First-principles data

Within DFT (r2SCAN), an O atom (bonded to 2 Ga and 1 Zn; 2.29 Å from the defect) at interstitial H (charge -1; as a hydroxyl; nearest metals Zn at 2.5 Å, Ga at 2.7 Å, Ga at 2.8 Å, Zn at 2.8 Å and In at 2.9 Å) in amorphous InGaZnO4 (cooled at 3 K/ps) (remark: not checked against measurements; a learned potential made the glass; metals trap two of the electrons, and in HSE06 such forms are almost never as stable as charge +1; without the cell's charged background, about 0.2 eV higher per unit of positive charge; with the core hole its sign may differ) is found to have an initial-state oxygen 1s core-electron binding energy minus its mean value in the film without defects of 0.17 eV and an initial-state contribution to the O 1s binding energy shift, referenced to the same atom with no defect present of 0.04 eV.
Within DFT (r2SCAN), an O atom (bonded to 1 In and 2 Ga; 3.96 Å from the defect) at interstitial H (charge -1; as a hydroxyl; nearest metals Ga at 2.3 Å, Ga at 2.6 Å, Ga at 2.7 Å, In at 2.8 Å and Ga at 3.1 Å) in amorphous In-Ga-O with In:Ga = 1:2 (remark: not checked against measurements; a learned potential made the glass; metals trap two of the electrons, and in HSE06 such forms are almost never as stable as charge +1; includes a lasting rearrangement of the glass; without the cell's charged background, about 0.2 eV higher per unit of positive charge; with the core hole its sign may differ) is found to have an initial-state oxygen 1s core-electron binding energy minus its mean value in the film without defects of 0.19 eV and an initial-state contribution to the O 1s binding energy shift, referenced to the same atom with no defect present of -0.20 eV.